{"compound": "SrPdIn", "space_group": "Pnma", "system": "(010) slab", "method": "the study of adsorption in HSE06 (starting from r²SCAN's structures)", "HSE06 adsorption energy of S [eV]": -1.987}